{"formula": "Nb2WZn", "sg": "P4/mmm", "xc": "r²SCAN", "states at the Fermi level [per eV per atom]": 0.33}
{"formula": "Hf₂Co₂Al", "sg": "Immm", "xc": "r²SCAN", "states at the Fermi level [per eV per atom]": 0.53}